Simulation summary

Crystal; Space group; System; Functional; Remark; E_form [eV]
Zn2SSe; P-4m2; neutral Zn vacancy, 32-atom cell, from the pure elements; PBE+D3(BJ); doubtful: it includes the strain energy of another functional's geometry; 3.42
In3AsSb2; Cm; neutral Sb antisite on the As site (Sb_As), 30-atom host supercell, chemical potentials taken from the elemental phases; PET-OMAD-S+D3(BJ) (machine-learned potential); -; 0.28
Mo3GeSi5; Fmm2; neutral Si-site vacancy (V_Si) (next to 3 Ge, 5 Mo and 2 Si), 27-atom host supercell, chemical potentials taken from the elemental phases; DFT-LDA; doubtful: it includes the strain energy of another functional's geometry; 2.93
GeSi2C2Sn; P3m1; neutral C antisite on the Ge site (C_Ge), 24-atom host supercell, chemical potentials taken from the elemental phases; PET-MAD-S 1.6 (machine-learned potential); -; -0.17
Zr2CuSe4; I41/amd; neutral Zr-site vacancy (V_Zr), 28-atom host supercell, chemical potentials taken from the elemental phases; DFT (PBE); doubtful: it includes the strain energy of another functional's geometry; 3.04
ZrTi3Si4; Pm; neutral Zr antisite on the Ti site (Zr_Ti) (site 2 of 3), 32-atom host supercell, chemical potentials taken from the elemental phases; r2SCAN meta-GGA; doubtful: it includes the strain energy of another functional's geometry; -0.15
In6SbAs4P; Cm; neutral native Sb interstitial (Sb_i), 36-atom host supercell, chemical potentials taken from the elemental phases; r2SCAN meta-GGA; doubtful: it includes the strain energy of another functional's geometry; 3.03
Ga6PAs2Sb3; Pm; neutral Ga-site vacancy (V_Ga) (site 5 of 6), 24-atom host supercell, chemical potentials taken from the elemental phases; PBE+D3; doubtful: it includes the strain energy of another functional's geometry; 1.29
Sn2Ge2SSe3; R3m; neutral S antisite on the Sn site (S_Sn) (next to 3 Se), 32-atom host supercell, chemical potentials taken from the elemental phases; DFT-LDA; doubtful: it includes the strain energy of another functional's geometry; 1.97
NaMgAs; P4/nmm; neutral Mg-site vacancy (V_Mg), 48-atom host supercell, chemical potentials taken from the elemental phases; r2SCAN meta-GGA; -; 3.44
Sn2BrI3; P3m1; neutral Sn-site vacancy (V_Sn) (next to 6 I), 24-atom host supercell, chemical potentials taken from the elemental phases; MACE-MPA-0+D3(BJ) (machine-learned potential); -; 2.01
antifluorite Na2S; Fm-3m; neutral S interstitial, 48-atom cell, S-rich; PBE+D3(BJ); doubtful: it includes the strain energy of another functional's geometry; 0.60
zinc-blende SiGe; -; neutral Li in an interstitial position (Li_i), supercell of 54 atoms, under silicon-rich conditions; MACE-MPA-0 (machine-learned potential); -; 0.16
SrPd2As2; I4/mmm; neutral Pd vacancy, 25-atom cell, from the pure elements; DFT (PBEsol); doubtful: it includes the strain energy of another functional's geometry; 1.03
β-tritin tetranitride; -; neutral N-site vacancy (V_N) (site 2 of 2), supercell of 28 atoms, under nitrogen-rich conditions; vdW-DF-C09; doubtful: it includes the strain energy of another functional's geometry; 0.98
InGa2Al2Sb5; Cm; neutral Sb vacancy (next to 1 Ga and 3 In), 30-atom cell, from the pure elements; DFT (PBEsol); doubtful; 1.59
Mg2SnSiN4; I-4; neutral Si interstitial, 32-atom cell, from the pure elements; PET-OMat-S (machine-learned potential); -; 4.23
GeS; R3m; neutral H interstitial, 32-atom cell, Ge-rich; WC; doubtful; 1.49
InGaSSe; P3m1; neutral Se-site vacancy (V_Se) (next to 3 Ga), 32-atom host supercell, chemical potentials taken from the elemental phases; r²SCAN+D3(BJ)-ATM; -; 3.35
InGa3AlP5; R3m; neutral P-site vacancy (V_P) (site 3 of 5), 40-atom host supercell, chemical potentials taken from the elemental phases; PET-OMat-S (machine-learned potential); -; 3.62
PbFCl-type zirconium oxide sulfide; -; neutral S-site vacancy (V_S), 24-atom host supercell, chemical potentials taken from the elemental phases; MACE-MPA-0+D3(BJ) (machine-learned potential); -; 3.25
sulvanite-type copper tantalum selenide; -; neutral Cu-site vacancy (V_Cu), 32-atom host supercell, chemical potentials taken from the elemental phases; MACE-MPA-0 (machine-learned potential); -; 0.70
GeSi3O8; P2/m; neutral Si-site vacancy (V_Si) (site 1 of 2), 48-atom host supercell, chemical potentials taken from the elemental phases; r2SCAN meta-GGA; doubtful: it includes the strain energy of another functional's geometry; 15.29
ZrTi3N4; Pm-3m; neutral N-site vacancy (V_N) (next to 6 Ti), 32-atom host supercell, chemical potentials taken from the elemental phases; DFT (PBEsol); -; 2.64
MnCo2Ni; Pmm2; neutral Co-site vacancy (V_Co) (next to 6 Co, 4 Mn and 2 Ni), 32-atom host supercell, chemical potentials taken from the elemental phases; DFT (PBE); -; 1.75
Ge9Si; Cm; neutral Si-on-Ge antisite (site 5 of 9), 30-atom cell, Si-rich; PET-MAD-S 1.6 (machine-learned potential); -; 0.01
NbWS2Se2; P-6m2; neutral Nb antisite on the W site (Nb_W), 24-atom host supercell, chemical potentials taken from the elemental phases; rev-vdW-DF2; -; -1.10
Zn2SeTe; R3m; neutral Te antisite on the Se site (Te_Se), 28-atom host supercell, chemical potentials taken from the elemental phases; optB88-vdW; doubtful: it includes the strain energy of another functional's geometry; 0.44
Y2TeSe; R-3m; neutral Te-site vacancy (V_Te), 28-atom host supercell, chemical potentials taken from the elemental phases; DFT (PBE); doubtful: it includes the strain energy of another functional's geometry; 3.13
W2SSe3; P3m1; neutral W-site vacancy (V_W) (next to 6 Se), 24-atom host supercell, chemical potentials taken from the elemental phases; TPSS; doubtful: it includes the strain energy of another functional's geometry; 4.71
Rh2O3; R-3c; neutral H interstitial, 40-atom cell, O-rich; SevenNet-l3i5+D3(BJ) (machine-learned potential); -; 0.34
In2GaPAs2; P3m1; neutral P-site vacancy (V_P), 24-atom host supercell, chemical potentials taken from the elemental phases; PBE+D4; doubtful: it includes the strain energy of another functional's geometry; 2.14